Simulation summary

Calculations on an O atom (bonded to 1 Ga and 2 Zn; 1.67 Å from the defect) at interstitial H (charge +1; as a hydroxyl; nearest metals Zn at 2.4 Å, Ga at 2.4 Å, Zn at 2.5 Å, Zn at 2.7 Å and Ga at 2.9 Å) in amorphous Ga-Zn mixed oxide with a molar Ga-to-Zn ratio of 1:2 with LAK on r²SCAN geometries (remark: such values missed their lab check; a learned potential made the glass; the sign means little, as η is near 1) yield a NQCC C_Q for ¹⁷O of -2.37 MHz. With r²SCAN with semicore states, we obtain for an O atom (bonded to 4 Ga at 1.86 to 2.21 Å) in amorphous In-Ga mixed oxide with a molar In-to-Ga ratio of 1:2 (defect-free, quenched sample 8) (remark: such values missed their lab check; a learned potential made the glass) a NQCC C_Q for ¹⁷O of 2.72 MHz. Calculations on an O atom (bonded to 1 In and 2 Ga at 1.90 to 2.14 Å) in amorphous In-Ga-Zn oxide (In:Ga:Zn = 2:3:1) (defect-free, quenched sample 4) with LAK on r²SCAN geometries (remark: such values missed their lab check; a learned potential made the glass) yield a NQCC C_Q for ¹⁷O of 5.31 MHz. With LAK on r²SCAN geometries, we obtain for an O atom (bonded to 2 Ga and 1 Zn; to 2 Ga and 2 Zn without the defect; 2.76 Å from the defect) at an O vacancy holding two H (charge 0; as two H on metals; the missing O was bonded to 2 Ga and 2 Zn; nearest metals Ga at 2.2 Å, Ga at 2.4 Å, Zn at 2.5 Å, Zn at 2.6 Å and Ga at 3.6 Å) in amorphous Ga-Zn oxide (Ga:Zn = 2:1) (remark: such values missed their lab check; a learned potential made the glass) a NQCC C_Q for ¹⁷O of -3.36 MHz. Calculations on an O atom (bonded to 2 In and 1 Ga at 1.81 to 2.10 Å) in a-InGaZnO (In:Ga:Zn = 3:1:1) (defect-free, quenched sample 8) with LAK on r²SCAN geometries (remark: such values missed their lab check; a learned potential made the glass) yield a NQCC C_Q for ¹⁷O of 5.74 MHz. With HSE06 on r²SCAN geometries, we obtain for an O atom (bonded to 1 Ga and 2 Zn; 3.12 Å from the defect) (the higher in coupling of 2 such) at interstitial H (charge -1; as H on metal; nearest metals Zn at 1.7 Å, Zn at 1.7 Å, Zn at 3.1 Å, Zn at 3.1 Å and Zn at 3.3 Å) in a-InGaZnO (In:Ga:Zn = 1:3:6) (remark: such values missed their lab check; a learned potential made the glass; usually not the lowest form at this charge) a NQCC C_Q for ¹⁷O of 5.12 MHz. Calculations on an O atom (bonded to 1 In and 2 Zn; to 2 In and 2 Zn without the defect; 2.90 Å from the defect) at an O vacancy (charge 0; the missing O was bonded to 1 In and 2 Zn; nearest metals In at 1.2 Å, Zn at 1.8 Å, Zn at 1.8 Å, In at 3.4 Å and Zn at 3.5 Å) in amorphous In-Zn mixed oxide with a molar In-to-Zn ratio of 1:1 with HSE06 on r²SCAN geometries (remark: such values missed their lab check; a learned potential made the glass) yield a NQCC C_Q for ¹⁷O of 3.81 MHz. With LAK on r²SCAN geometries, we obtain for an O atom (bonded to 2 In and 1 Ga at 1.91 to 2.12 Å) in a-InGaZnO (In:Ga:Zn = 3:2:1) (defect-free, quenched sample 3) (remark: such values missed their lab check; a learned potential made the glass) a NQCC C_Q for ¹⁷O of 3.00 MHz. Calculations on an O atom (bonded to 3 In at 2.09 to 2.12 Å) in amorphous In-Zn oxide (In:Zn = 2:1) (defect-free, quenched sample 7) with r²SCAN with semicore states (remark: such values missed their lab check; a learned potential made the glass) yield a NQCC C_Q for ¹⁷O of 5.69 MHz. With LAK on r²SCAN geometries, we obtain for an O atom (of a hydroxyl; neighbours Ga at 1.93 Å (which has 5 O), Zn at 1.99 Å (3 O), In at 2.45 Å (5 O); H at 0.999 Å; 1.0 Å from the defect) at interstitial H (charge -1; as a hydroxyl; nearest metals Ga at 2.4 Å, Zn at 2.5 Å, Ga at 2.8 Å, In at 2.8 Å and Zn at 3.0 Å) in amorphous In-Ga-Zn oxide (In:Ga:Zn = 1:4:1) (remark: such values missed their lab check; a learned potential made the glass; metals trap two of the electrons, and in HSE06 such forms are almost never as stable as charge +1; the sign means little, as η is near 1) a NQCC C_Q for ¹⁷O of -4.87 MHz and an asymmetry parameter η of the electric field gradient tensor of 0.92. Calculations on an O atom (bonded to 2 In and 2 Zn at 1.91 to 2.23 Å) (the higher in coupling of 2 such) in a-InGaZnO (In:Ga:Zn = 5:1:3) (defect-free, quenched sample 5) with r²SCAN with semicore states (remark: such values missed their lab check; a learned potential made the glass) yield a NQCC C_Q for ¹⁷O of 1.02 MHz. With HSE06 on r²SCAN geometries, we obtain for an O atom (bonded to 3 In; 3.67 Å from the defect) at interstitial H (charge -1; as H on metal; nearest metals Ga at 1.6 Å, In at 2.0 Å, In at 3.1 Å, In at 3.3 Å and In at 3.4 Å) in a-InGaZnO (In:Ga:Zn = 4:1:1) (remark: such values missed their lab check; a learned potential made the glass; usually not the lowest form at this charge; includes a lasting rearrangement of the glass) a NQCC C_Q for ¹⁷O of 5.37 MHz. Calculations on an O atom (bonded to 3 Ga; 3.80 Å from the defect) at interstitial H (charge +1; as a hydroxyl; nearest metals Ga at 2.4 Å, Ga at 2.5 Å, Ga at 2.8 Å, Ga at 3.0 Å and Ga at 3.1 Å) in amorphous-phase Ga2O3 with LAK on r²SCAN geometries (remark: such values missed their lab check; a learned potential made the glass; includes a lasting rearrangement of the glass) yield a NQCC C_Q for ¹⁷O of 5.29 MHz. With r²SCAN with semicore states, we obtain for an O atom (bonded to 2 In and 2 Zn at 1.96 to 2.23 Å) in amorphous In-Zn mixed oxide with a molar In-to-Zn ratio of 1:5 (defect-free, quenched sample 5) (remark: such values missed their lab check; a learned potential made the glass) a NQCC C_Q for ¹⁷O of 4.22 MHz. With LAK on r²SCAN geometries, we obtain for an O atom (bonded to 2 In and 2 Zn; 3.71 Å from the defect) at an O vacancy with one H 3.0 Å away (charge -1; as H on metal; the missing O was bonded to 1 In, 1 Ga and 1 Zn; the metals nearest to the vacant site are Zn at 1.6 Å, In at 2.0 Å, Ga at 2.5 Å, Zn at 3.1 Å and Zn at 3.5 Å) in a-InGaZnO4 (cooling rate 270 K/ps) (remark: such values missed their lab check; a learned potential made the glass; it may ionize in a larger cell; metals trap two of the electrons, and in HSE06 such forms are almost never as stable as charge +1; includes a lasting rearrangement of the glass) a NQCC C_Q for ¹⁷O of -2.45 MHz. With HSE06 on r²SCAN geometries, we obtain for an O atom (bonded to 4 Zn; 3.18 Å from the defect) at an O vacancy (charge +2; the missing O was bonded to 1 In and 2 Zn; nearest metals Zn at 2.2 Å, In at 2.2 Å, Zn at 2.2 Å, Zn at 2.5 Å and Zn at 2.8 Å) in amorphous In-Zn mixed oxide with a molar In-to-Zn ratio of 1:3 (remark: such values missed their lab check; a learned potential made the glass) a NQCC C_Q for ¹⁷O of -1.59 MHz. Calculations on an O atom (bonded to 1 Ga and 2 Zn; 3.22 Å from the defect) at interstitial H (charge +1; as a hydroxyl; nearest metals Zn at 2.3 Å, Zn at 2.4 Å, Zn at 2.4 Å, Ga at 2.6 Å and Zn at 3.1 Å) in amorphous Ga-Zn mixed oxide with a molar Ga-to-Zn ratio of 1:5 with HSE06 on r²SCAN geometries (remark: such values missed their lab check; a learned potential made the glass; includes a lasting rearrangement of the glass) yield a NQCC C_Q for ¹⁷O of 4.34 MHz. Calculations on an O atom (bonded to 2 Ga and 2 Zn; to 2 Ga and 1 Zn without the defect; 2.77 Å from the defect) at an O vacancy holding one H (charge -1; as H on metal; the missing O was bonded to 2 Ga and 1 Zn; nearest metals Ga at 1.2 Å, Ga at 1.7 Å, Zn at 2.7 Å, Ga at 3.5 Å and Zn at 3.6 Å) in amorphous Ga-Zn oxide (Ga:Zn = 1:1) with HSE06 on r²SCAN geometries (remark: such values missed their lab check; a learned potential made the glass; metals trap two of the electrons) yield a NQCC C_Q for ¹⁷O of 3.81 MHz. With LAK on r²SCAN geometries, we obtain for an O atom (bonded to 4 In; 3.99 Å from the defect) at interstitial H (charge -1; as H on metal; nearest metals In at 1.9 Å, In at 2.0 Å, In at 2.8 Å, Zn at 3.0 Å and In at 3.2 Å) in amorphous In-Zn mixed oxide with a molar In-to-Zn ratio of 5:1 (remark: such values missed their lab check; a learned potential made the glass; usually not the lowest form at this charge; includes a lasting rearrangement of the glass; the sign means little, as η is near 1) a NQCC C_Q for ¹⁷O of 2.27 MHz. Calculations on an O atom (bonded to 1 In and 2 Ga; 3.20 Å from the defect) at an O vacancy (charge +2; the missing O was bonded to 2 In and 1 Ga; nearest metals In at 2.3 Å, In at 2.4 Å, Ga at 3.3 Å, In at 3.4 Å and In at 3.6 Å) in amorphous In-Ga oxide (In:Ga = 1:1) with r²SCAN (remark: such values missed their lab check; a learned potential made the glass) yield a NQCC C_Q for ¹⁷O of 4.41 MHz and an asymmetry parameter η of the electric field gradient tensor of 0.29. With LAK on r²SCAN geometries, we obtain for an O atom (bonded to 2 In, 1 Ga and 1 Zn; to 3 In and 1 Ga without the defect; 1.87 Å from the defect) at an O vacancy (charge 0; the missing O was bonded to 2 In, 1 Ga and 1 Zn; nearest metals Ga at 2.2 Å, Zn at 2.2 Å, In at 2.3 Å, In at 2.6 Å and In at 3.0 Å) in a-InGaZnO (In:Ga:Zn = 2:1:1) (remark: such values missed their lab check; a learned potential made the glass; includes a lasting rearrangement of the glass) a NQCC C_Q for ¹⁷O of 2.66 MHz. With r²SCAN, we obtain for an O atom (bonded to 1 In and 2 Ga; 3.99 Å from the defect) at an O vacancy holding one H (charge -1; as H on metal; the missing O was bonded to 1 In and 3 Zn; nearest metals In at 1.6 Å, Zn at 2.0 Å, Zn at 2.0 Å, Zn at 2.2 Å and Zn at 3.1 Å) in amorphous In-Ga-Zn oxide (In:Ga:Zn = 2:1:3) (remark: such values missed their lab check; a learned potential made the glass; it may ionize in a larger cell; metals trap two of the electrons, and in HSE06 such forms are almost never as stable as charge +1) a NQCC C_Q for ¹⁷O of 4.81 MHz and an asymmetry parameter η of the electric field gradient tensor of 0.10. Calculations on an O atom (bonded to 4 In at 2.14 to 2.28 Å) in amorphous-phase In2O3 (defect-free, quenched sample 7) with r²SCAN with semicore states (remark: such values missed their lab check; a learned potential made the glass) yield a NQCC C_Q for ¹⁷O of 1.90 MHz. With r²SCAN, we obtain for an O atom (neighbours In at 2.10 Å (which has 5 O), In at 2.18 Å (5 O), In at 2.35 Å (5 O), In at 2.38 Å (5 O); 2.6 Å from the defect) at an O vacancy holding two H (charge 0; as two H on metals; the missing O was bonded to 4 In; nearest metals In at 2.2 Å, In at 2.2 Å, In at 2.2 Å, In at 2.4 Å and In at 3.7 Å) in amorphous In-Ga mixed oxide with a molar In-to-Ga ratio of 3:1 (remark: such values missed their lab check; a learned potential made the glass) a NQCC C_Q for ¹⁷O of -1.76 MHz and an asymmetry parameter η of the electric field gradient tensor of 0.35.